When the gas-phase dissociation SiMe2(NEt2) → SiMe(NEt2) + CH3 is calculated with B2GP-PLYP-D3(BJ)//ωB97X-D3(BJ) (remark: not checked against measurements), the D_0 is 2.02 eV.
When Al substituting for Si in beta-silicon nitride (P63/m, hexagonal) (q = -1, defect density 1×10²⁰ cm⁻³, without phonon-carrier scattering, orientational average) is calculated with r2SCAN + T-matrix and Boltzmann transport (remark: this method missed its lab check on dopants that give free carriers; the defect's scattering is probably a little low; this method makes the pure crystal's conductivity far too high), the extra thermal resistivity at room temperature is 1.2 m K/kW.